Simulation summary

ωB97M-V//ωB97X-D3(BJ) predicts that O loss from TeOCl2⁺ to give TeCl2⁺ in the gas phase (remark: not checked against measurements) has a ΔE_diss(0 K) of 2.15 eV.